Calculated properties

| Compound | System | Functional | Remark | Result |
|---|---|---|---|---|
| RuAl(110) with 1.0 F per nm² on its terrace | etch step *RuF + *F → RuF2(g) (the Ru is an adatom, and takes F from the terrace), simulation cell with a 1.00 nm² cross-section parallel to the surface | RPBE//r2SCAN+rVV10 | not checked against measurements; its electronic state is in doubt; r2SCAN+rVV10's magnetism here may be an artefact; the product is barely a minimum | ΔE_rxn (to adsorbed products) 0.70 eV |
| acac_ad + HCOOH_ad → Hacac_ad + HCOO_ad on the (100) surface of Ir | Hacac: acetylacetone (enol), acac: acetylacetonate | optB88-vdW//rev-vdW-DF2 | not checked against measurements | ΔE_rxn (species adsorbed separately) -0.68 eV |
| the reaction cyclo[CH2CHCHCH2CHCHCHCH]* + O* → cyclo[CH2CHCHCHCHCHCHCH]* + OH* on Rh(100) | - | optB88-vdW//rev-vdW-DF2 | not checked against measurements | ΔE_rxn (species adsorbed separately) -0.52 eV |
| reaction Ru(acac)2(CO)2* → Ru(acac)(CO)2* + acac* on Ru(10-11) | acac: acetylacetonate | RPBE//rev-vdW-DF2 | this method puts whole depositions too far uphill | ΔE_rxn (species adsorbed separately) -1.61 eV |
| the reaction CH3CH(CH2)CH3* → CH3C(CH2)CH3* + H* on Al-terminated D023-ZrAl3(110) | - | optB88-vdW//rev-vdW-DF2 | not checked against measurements | ΔE_rxn (species adsorbed separately) 0.10 eV |
| Si₀.₅Ge₀.₅(100)-(2×1) surface, each dimer atom capped by one F | etch step (*Ge)GeF3 + F2(g) → *GeF + GeF4(g) (F2 breaking the last Ge-Ge back bond; once the site has reacted with 2 F2), simulation cell with a 1.22 nm² cross-section parallel to the surface | RPBE//r2SCAN+rVV10 | not checked against measurements; one random arrangement of the alloy | reaction energy from the separated reactants to the separated products -5.65 eV |
| (2×2) N-adatom reconstruction of InN(0001) (otherwise H-covered) | reaction OH* + H* → H2O(g) (recombinative desorption) at an adatom and the nearest rest atom (N-H and In-OH), cell cross-section 1.30 nm² parallel to the surface | RPBE//r2SCAN+rVV10 | not checked against measurements; a structure isn't fully relaxed | ΔE_rxn (separated products) 2.36 eV; energy required to desorb the gaseous product 0.31 eV |
| HCl* dissociation to Cl* and H* on the Ni(111) surface | - | RPBE//rev-vdW-DF2 | not checked against measurements | ΔE_rxn (species adsorbed separately) -1.41 eV |